Simulation summary

At the r²SCAN level, an In atom (with a share of the trapped electrons; neighbours O at 2.09, 2.20, 2.20 and 2.33 Å; nearest metal In at 2.75 Å; 2.15 Å from the defect) at an O vacancy holding one H (charge -1; as H on metal; the missing O was bonded to 3 In; nearest metals In at 1.7 Å, In at 2.1 Å, In at 2.3 Å, Ga at 3.0 Å and Zn at 3.1 Å) in a-In–Ga–Zn–O with cation ratio In:Ga:Zn = 4:2:3 (remark: not checked against measurements; a learned potential made the glass; it may ionize in a larger cell; metals trap two of the electrons, and in HSE06 such forms are almost never as stable as charge +1; without the cell's charged background, about 0.2 eV higher per unit of positive charge; with the core hole its sign may differ) shows an initial-state In 1s binding-energy shift (relative to its element's mean in the defect-free film) of 0.07 eV and an initial-state In 1s binding-energy shift (relative to the same atom without the defect) of 0.07 eV.
According to r²SCAN, an In atom (bonded to 5 O; to 6 O without the defect; 3.84 Å from the defect) at an O vacancy holding one H (charge -1; as H on metal; the missing O was bonded to 2 In and 2 Ga; nearest metals Ga at 1.8 Å, Ga at 2.2 Å, In at 2.3 Å, In at 2.3 Å and Ga at 3.4 Å) in a-In–Ga–Zn–O with cation ratio In:Ga:Zn = 4:1:1 (remark: not checked against measurements; a learned potential made the glass; the structure isn't a minimum in HSE06; it may ionize in a larger cell; metals trap two of the electrons, and in HSE06 such forms are almost never as stable as charge +1; without the cell's charged background, about 0.2 eV higher per unit of positive charge; with the core hole its sign may differ) has an initial-state In 1s binding-energy shift (relative to its element's mean in the defect-free film) of 0.36 eV and an initial-state In 1s binding-energy shift (relative to the same atom without the defect) of 0.44 eV.
At the r²SCAN level, an In atom (bonded to 5 O; 3.63 Å from the defect) at interstitial H (charge +1; as a hydroxyl; nearest metals Zn at 2.5 Å, Ga at 2.5 Å, Zn at 2.5 Å, Ga at 2.7 Å and Zn at 3.0 Å) in amorphous InGaZnO4 with a low mass density of 5.53 g cm⁻³ (remark: not checked against measurements; a learned potential made the glass; without the cell's charged background, about 0.2 eV higher per unit of positive charge; with the core hole its sign may differ) shows an initial-state In 1s binding-energy shift (relative to its element's mean in the defect-free film) of 0.50 eV and an initial-state In 1s binding-energy shift (relative to the same atom without the defect) of 0.11 eV.
According to r²SCAN, an In atom (bonded to 6 O; 3.25 Å from the defect) at an O vacancy (charge +2; the missing O was bonded to 2 In and 1 Zn; nearest metals Zn at 2.2 Å, In at 2.3 Å, In at 2.7 Å, Zn at 3.2 Å and In at 3.3 Å) in a-In–Ga–Zn–O with cation ratio In:Ga:Zn = 5:1:3 (remark: not checked against measurements; a learned potential made the glass; without the cell's charged background, about 0.2 eV higher per unit of positive charge; with the core hole its sign may differ) has an initial-state In 1s binding-energy shift (relative to its element's mean in the defect-free film) of 0.09 eV and an initial-state In 1s binding-energy shift (relative to the same atom without the defect) of 0.17 eV.
According to r²SCAN, an In atom (neighbours O at 2.05, 2.14 and 2.15 Å; H at 1.80 and 2.18 Å; nearest metal Zn at 3.25 Å; 1.8 Å from the defect) at an O vacancy holding two H (charge 0; as two H on metals; the missing O was bonded to 2 In and 1 Ga; nearest metals In at 1.8 Å, Ga at 2.1 Å, In at 2.4 Å, Ga at 3.1 Å and Zn at 3.4 Å) in a-In–Ga–Zn–O with cation ratio In:Ga:Zn = 3:1:2 (remark: not checked against measurements; a learned potential made the glass; includes a lasting rearrangement of the glass; with the core hole its sign may differ) has an initial-state In 1s binding-energy shift (relative to its element's mean in the defect-free film) of 0.36 eV and an initial-state In 1s binding-energy shift (relative to the same atom without the defect) of 0.22 eV.
At the r²SCAN level, an In atom (bonded to 5 O and 1 H; to 6 O without the defect; 2.10 Å from the defect) at an O vacancy holding two H (charge +2; as one H on metal and a hydroxyl; the missing O was bonded to 4 In; nearest metals In at 2.1 Å, In at 2.5 Å, In at 2.8 Å, In at 2.9 Å and In at 3.5 Å) in amorphous In2O3 (remark: not checked against measurements; a learned potential made the glass; without the cell's charged background, about 0.2 eV higher per unit of positive charge; with the core hole its sign may differ) shows an initial-state In 1s binding-energy shift (relative to its element's mean in the defect-free film) of 0.57 eV and an initial-state In 1s binding-energy shift (relative to the same atom without the defect) of 0.41 eV.
At the r²SCAN level, an In atom (bonded to 5 O; 3.85 Å from the defect) at interstitial H (charge -1; as a hydroxyl; nearest metals Ga at 2.3 Å, Ga at 2.4 Å, Ga at 2.5 Å, In at 2.5 Å and In at 2.8 Å) in amorphous In-Ga-Zn oxide (In:Ga:Zn = 2:3:1) (remark: not checked against measurements; a learned potential made the glass; it may ionize in a larger cell; metals trap two of the electrons, and in HSE06 such forms are almost never as stable as charge +1; without the cell's charged background, about 0.2 eV higher per unit of positive charge; with the core hole its sign may differ) shows an initial-state In 1s binding-energy shift (relative to its element's mean in the defect-free film) of -0.13 eV and an initial-state In 1s binding-energy shift (relative to the same atom without the defect) of -0.09 eV.
At the r²SCAN level, an In atom (bonded to 5 O and 1 H; to 6 O without the defect; 1.96 Å from the defect) at an O vacancy holding one H (charge +1; as H on metal; the missing O was bonded to 3 In and 1 Ga; nearest metals Ga at 1.9 Å, In at 2.2 Å, In at 2.5 Å, In at 2.8 Å and In at 3.2 Å) in amorphous In-Ga oxide (In:Ga = 1:1) (remark: not checked against measurements; a learned potential made the glass; without the cell's charged background, about 0.2 eV higher per unit of positive charge; with the core hole its sign may differ) shows an initial-state In 1s binding-energy shift (relative to its element's mean in the defect-free film) of 0.02 eV and an initial-state In 1s binding-energy shift (relative to the same atom without the defect) of 0.45 eV.
According to r²SCAN, an In atom (neighbours O at 2.14, 2.14, 2.18, 2.34, 2.59 and 2.60 Å; H at 1.90 Å; nearest metal In at 3.09 Å; 1.9 Å from the defect) at an O vacancy holding one H (charge +1; as H on metal; the missing O was bonded to 4 In; nearest metals In at 2.1 Å, In at 2.2 Å, In at 2.3 Å, Ga at 3.3 Å and In at 3.6 Å) in amorphous In-Ga oxide (In:Ga = 1:2) (remark: not checked against measurements; a learned potential made the glass; without the cell's charged background, about 0.2 eV higher per unit of positive charge; with the core hole its sign may differ) has an initial-state In 1s binding-energy shift (relative to its element's mean in the defect-free film) of 0.82 eV and an initial-state In 1s binding-energy shift (relative to the same atom without the defect) of 0.46 eV.
At the r²SCAN level, an In atom (with a share of the trapped electrons; neighbours O at 2.09, 2.19 and 2.22 Å; nearest metal Zn at 2.75 Å; 2.31 Å from the defect) at interstitial H (charge -1; as a hydroxyl; nearest metals In at 2.3 Å, Zn at 2.4 Å, Zn at 2.5 Å, Zn at 2.5 Å and Zn at 2.6 Å) in amorphous In-Zn-O with In:Zn = 1:5 (remark: not checked against measurements; a learned potential made the glass; metals trap two of the electrons, and in HSE06 such forms are almost never as stable as charge +1; without the cell's charged background, about 0.2 eV higher per unit of positive charge; with the core hole its sign may differ) shows an initial-state In 1s binding-energy shift (relative to its element's mean in the defect-free film) of 0.27 eV and an initial-state In 1s binding-energy shift (relative to the same atom without the defect) of 0.06 eV.
According to r²SCAN, an In atom (with a share of the trapped electrons; neighbours O at 2.17, 2.18, 2.19, 2.49 and 2.53 Å; nearest metal Zn at 2.98 Å; 1.95 Å from the defect) at an O vacancy (charge 0; the missing O was bonded to 2 In and 2 Zn; nearest metals Zn at 1.6 Å, In at 2.0 Å, Zn at 2.1 Å, In at 2.3 Å and Zn at 3.4 Å) in amorphous In-Zn oxide (In:Zn = 1:1) (remark: not checked against measurements; a learned potential made the glass; it may ionize in a larger cell; with the core hole its sign may differ) has an initial-state In 1s binding-energy shift (relative to its element's mean in the defect-free film) of 0.53 eV and an initial-state In 1s binding-energy shift (relative to the same atom without the defect) of 0.31 eV.
According to r²SCAN, an In atom (bonded to 4 O; 3.99 Å from the defect) at interstitial H (charge -1; as H on metal; nearest metals Zn at 1.6 Å, In at 2.0 Å, Zn at 2.8 Å, Zn at 3.5 Å and Zn at 3.6 Å) in amorphous In-Ga-Zn oxide (In:Ga:Zn = 2:1:2) (remark: not checked against measurements; a learned potential made the glass; usually not the lowest form at this charge; without the cell's charged background, about 0.2 eV higher per unit of positive charge; with the core hole its sign may differ) has an initial-state In 1s binding-energy shift (relative to its element's mean in the defect-free film) of 0.12 eV and an initial-state In 1s binding-energy shift (relative to the same atom without the defect) of 0.01 eV.
At the r²SCAN level, an In atom (bonded to 5 O; 2.99 Å from the defect) at an O vacancy (charge +2; the missing O was bonded to 1 In, 1 Ga and 2 Zn; nearest metals Zn at 2.1 Å, Zn at 2.1 Å, In at 2.4 Å, Ga at 2.6 Å and In at 3.0 Å) in a-In–Ga–Zn–O with cation ratio In:Ga:Zn = 2:1:3 (remark: not checked against measurements; a learned potential made the glass; without the cell's charged background, about 0.2 eV higher per unit of positive charge; with the core hole its sign may differ) shows an initial-state In 1s binding-energy shift (relative to its element's mean in the defect-free film) of -0.21 eV and an initial-state In 1s binding-energy shift (relative to the same atom without the defect) of 0.02 eV.
According to r²SCAN, an In atom (bonded to 5 O; 3.76 Å from the defect) at an O vacancy (charge 0; the missing O was bonded to 1 In and 3 Zn; nearest metals In at 1.5 Å, Zn at 1.5 Å, Zn at 2.4 Å, Zn at 2.9 Å and In at 3.5 Å) in a-In–Ga–Zn–O with cation ratio In:Ga:Zn = 5:1:6 (remark: not checked against measurements; a learned potential made the glass; it may ionize in a larger cell; with the core hole its sign may differ) has an initial-state In 1s binding-energy shift (relative to its element's mean in the defect-free film) of 0.41 eV and an initial-state In 1s binding-energy shift (relative to the same atom without the defect) of 0.07 eV.
At the r²SCAN level, an In atom (bonded to 6 O; to 5 O without the defect; 2.55 Å from the defect) at interstitial H (charge -1; as a hydroxyl; nearest metals In at 2.5 Å, In at 2.8 Å, In at 2.8 Å, In at 3.1 Å and In at 3.4 Å) in amorphous In-Zn-O with In:Zn = 2:1 (remark: not checked against measurements; a learned potential made the glass; metals trap two of the electrons, and in HSE06 such forms are almost never as stable as charge +1; includes a lasting rearrangement of the glass; without the cell's charged background, about 0.2 eV higher per unit of positive charge; with the core hole its sign may differ) shows an initial-state In 1s binding-energy shift (relative to its element's mean in the defect-free film) of -0.15 eV and an initial-state In 1s binding-energy shift (relative to the same atom without the defect) of -0.46 eV.
According to r²SCAN, an In atom (bonded to 5 O; 2.75 Å from the defect) at an O vacancy (charge 0; the missing O was bonded to 3 In and 1 Ga; nearest metals In at 1.5 Å, In at 1.9 Å, Ga at 2.4 Å, In at 2.8 Å and Zn at 3.2 Å) in a-In–Ga–Zn–O with cation ratio In:Ga:Zn = 2:1:1 (remark: not checked against measurements; a learned potential made the glass; includes a lasting rearrangement of the glass; with the core hole its sign may differ) has an initial-state In 1s binding-energy shift (relative to its element's mean in the defect-free film) of 0.05 eV and an initial-state In 1s binding-energy shift (relative to the same atom without the defect) of 0.48 eV.
According to r²SCAN, an In atom (bonded to 6 O; 3.03 Å from the defect) at interstitial H (charge +1; as a hydroxyl; nearest metals In at 2.4 Å, In at 2.6 Å, In at 2.7 Å, In at 2.7 Å and Ga at 2.9 Å) in amorphous In-Ga-O with In:Ga = 2:1 (remark: not checked against measurements; a learned potential made the glass; without the cell's charged background, about 0.2 eV higher per unit of positive charge; with the core hole its sign may differ) has an initial-state In 1s binding-energy shift (relative to its element's mean in the defect-free film) of 0.13 eV and an initial-state In 1s binding-energy shift (relative to the same atom without the defect) of 0.11 eV.
According to r²SCAN, an In atom (bonded to 6 O; to 5 O without the defect; 2.81 Å from the defect) at an O vacancy (charge +2; the missing O was bonded to 3 In and 1 Ga; nearest metals Ga at 2.1 Å, In at 2.3 Å, In at 2.4 Å, In at 2.8 Å and Zn at 2.9 Å) in a-In–Ga–Zn–O with cation ratio In:Ga:Zn = 3:2:1 (remark: not checked against measurements; a learned potential made the glass; includes a lasting rearrangement of the glass; without the cell's charged background, about 0.2 eV higher per unit of positive charge; with the core hole its sign may differ) has an initial-state In 1s binding-energy shift (relative to its element's mean in the defect-free film) of -0.07 eV and an initial-state In 1s binding-energy shift (relative to the same atom without the defect) of -0.27 eV.
According to r²SCAN, an In atom (bonded to 5 O; 2.80 Å from the defect) at interstitial H (charge -1; as a hydroxyl; nearest metals Zn at 2.5 Å, Zn at 2.6 Å, In at 2.7 Å, In at 2.8 Å and Zn at 2.9 Å) in a-In–Ga–Zn–O with cation ratio In:Ga:Zn = 1:1:4 (remark: not checked against measurements; a learned potential made the glass; it may ionize in a larger cell; metals trap two of the electrons, and in HSE06 such forms are almost never as stable as charge +1; without the cell's charged background, about 0.2 eV higher per unit of positive charge; with the core hole its sign may differ) has an initial-state In 1s binding-energy shift (relative to its element's mean in the defect-free film) of -0.08 eV and an initial-state In 1s binding-energy shift (relative to the same atom without the defect) of 0.27 eV.
According to r²SCAN, an In atom (bonded to 6 O; 2.50 Å from the defect) at an O vacancy holding two H (charge +2; as one H on metal and a hydroxyl; the missing O was bonded to 3 In; nearest metals In at 1.8 Å, In at 2.5 Å, In at 2.7 Å, Zn at 3.3 Å and In at 3.5 Å) in a-In–Ga–Zn–O with cation ratio In:Ga:Zn = 3:1:1 (remark: not checked against measurements; a learned potential made the glass; without the cell's charged background, about 0.2 eV higher per unit of positive charge; with the core hole its sign may differ) has an initial-state In 1s binding-energy shift (relative to its element's mean in the defect-free film) of 0.08 eV and an initial-state In 1s binding-energy shift (relative to the same atom without the defect) of -0.08 eV.
At the r²SCAN level, an In atom (bonded to 6 O; 3.91 Å from the defect) at interstitial H (charge -1; as a hydroxyl; nearest metals In at 2.6 Å, In at 2.7 Å, In at 2.8 Å, In at 2.9 Å and In at 2.9 Å) in amorphous In-Zn-O with In:Zn = 5:1 (remark: not checked against measurements; a learned potential made the glass; it may ionize in a larger cell; metals trap two of the electrons, and in HSE06 such forms are almost never as stable as charge +1; includes a lasting rearrangement of the glass; without the cell's charged background, about 0.2 eV higher per unit of positive charge; with the core hole its sign may differ) shows an initial-state In 1s binding-energy shift (relative to its element's mean in the defect-free film) of 0.05 eV and an initial-state In 1s binding-energy shift (relative to the same atom without the defect) of 0.05 eV.
At the r²SCAN level, an In atom (bonded to 5 O; 3.59 Å from the defect) at an O vacancy (charge +2; the missing O was bonded to 2 In and 1 Ga; nearest metals In at 2.0 Å, In at 2.2 Å, Ga at 2.3 Å, In at 3.6 Å and Zn at 3.8 Å) in amorphous In-Ga-Zn oxide (In:Ga:Zn = 10:1:1) (remark: not checked against measurements; a learned potential made the glass; includes a lasting rearrangement of the glass; without the cell's charged background, about 0.2 eV higher per unit of positive charge; with the core hole its sign may differ) shows an initial-state In 1s binding-energy shift (relative to its element's mean in the defect-free film) of -0.12 eV and an initial-state In 1s binding-energy shift (relative to the same atom without the defect) of -0.07 eV.
At the r²SCAN level, an In atom (bonded to 5 O; 3.00 Å from the defect) at interstitial H (charge -1; as a hydroxyl; nearest metals Ga at 2.4 Å, Zn at 2.6 Å, In at 3.0 Å, Ga at 3.1 Å and Zn at 3.3 Å) in amorphous In-Ga-Zn oxide (In:Ga:Zn = 1:3:2) (remark: not checked against measurements; a learned potential made the glass; metals trap two of the electrons, and in HSE06 such forms are almost never as stable as charge +1; includes a lasting rearrangement of the glass; without the cell's charged background, about 0.2 eV higher per unit of positive charge; with the core hole its sign may differ) shows an initial-state In 1s binding-energy shift (relative to its element's mean in the defect-free film) of 0.16 eV and an initial-state In 1s binding-energy shift (relative to the same atom without the defect) of -0.07 eV.
At the r²SCAN level, an In atom (bonded to 6 O; to 5 O without the defect; 3.30 Å from the defect) at interstitial H (charge -1; as H on metal; nearest metals Zn at 1.9 Å, In at 1.9 Å, In at 2.1 Å, In at 3.2 Å and In at 3.3 Å) in a-In–Ga–Zn–O with cation ratio In:Ga:Zn = 2:2:1 (remark: not checked against measurements; a learned potential made the glass; usually not the lowest form at this charge; without the cell's charged background, about 0.2 eV higher per unit of positive charge; with the core hole its sign may differ) shows an initial-state In 1s binding-energy shift (relative to its element's mean in the defect-free film) of -0.21 eV and an initial-state In 1s binding-energy shift (relative to the same atom without the defect) of -0.17 eV.